{"compound": "shorted capacitor of tetragonal (P4mm) PbZr0.5Ti0.5O3 (001) between Ru(0001) electrodes", "system": "11 cation planes thick, ending in (Zr,Ti)O2, ordered alloy, hcp Ru strained to fit the film, abrupt single-domain model", "method": "r²SCAN+rVV10", "remark": "this method missed its lab check; includes any change in the interface's bonding", "change in the interfacial barrier EC − EF on ferroelectric switching (P away from minus toward the electrode) [eV]": 0.29, "effective screening length λ_eff [Å]": 0.016}